Simulation summary

Calculations on a manganese interstitial in GeSi3 (P-4m2, No. 115) (alloy with an ordered atomic arrangement) with DD-RSH-CAM (remark: a lower state may be missing; a less sure level; may be too deep; less sure for a partly filled d or f shell; a charge may not be stable; this method missed its lab check) yield a trap level E_t − E_v (+2/+1) of 0.65 eV, a trap depth E_c − E_t (+2/+1) of 0.24 eV, a trap level E_t − E_v (+1/0) of 0.86 eV and a trap depth E_c − E_t (+1/0) of 0.03 eV.